Q: What does r2SCAN meta-GGA give for CoPt2Ni (space group P4/mmm)?
A: The E_f is -0.13 eV/atom.

Q: What does HSE06+D3 give for InSH (space group Pm)?
A: The conduction-band effective mass is 0.32 m_0.